First-principles data

Ti6N (10-10) [No. 162], slab: large / r2SCAN meta-GGA / Ead of Cl using r²SCAN: -2.68 eV / *OH adsorption energy ΔE from r2SCAN: -2.08 eV / E_ads(Cl) − E_ads(OH) (r²SCAN): -0.599 eV